Computed values

rev-vdW-DF2 run on tetragonal MnGe4S5 in I4, #79, treated as non-magnetic finished: energy difference ΔE with respect to the ferromagnetically initialised state = 1551 meV per Mn atom
WC run on tetragonal Mn3Si4 in I4/mmm, #139, treated as non-magnetic (remark: doubtful: it includes the strain energy of another functional's geometry) finished: energy difference ΔE with respect to the ferromagnetically initialised state = 0.24 meV per Mn atom
r²SCAN run on hexagonal MnHf3Sc3TeSe in P-6, #174, treated as non-magnetic (remark: doubtful: it includes the strain energy of another functional's geometry) finished: energy difference ΔE with respect to the ferromagnetically initialised state = 232.9 meV per Mn atom
LDA run on orthorhombic ordered MnGa0.25Al0.75 in Pmmm, #47, treated as non-magnetic (remark: doubtful: it includes the strain energy of another functional's geometry) finished: energy difference ΔE with respect to the ferromagnetically initialised state = 103.3 meV per Mn atom
N12 run on monoclinic MnGaLi2Se4 in P2/m, #10, collinear AFM, moments changing sign from one (001) plane to the next (remark: doubtful: it includes the strain energy of another functional's geometry) finished: energy difference ΔE with respect to the ferromagnetically initialised state = 27.98 meV per Mn atom
r²SCAN run on trigonal Mn3Zr2Hf in P-3m1, #164, treated as non-magnetic finished: energy difference ΔE with respect to the ferromagnetically initialised state = 314.1 meV per Mn atom
HISS run on Mn3Al2B2 in Cmmm, spins alternating (001) planes (remark: doubtful: it includes the strain energy of another functional's geometry) finished: energy difference ΔE with respect to the ferromagnetically initialised state = -446.3 meV per Mn atom
r²SCAN run on orthorhombic MnNbTa in Imma, #74, treated as non-magnetic (remark: doubtful: it includes the strain energy of another functional's geometry) finished: energy difference ΔE with respect to the ferromagnetically initialised state = 128.9 meV per Mn atom